PBE0@PBE gives orthorhombic MgSn2O4 in Imma a calculated energy gap of 2.17 eV.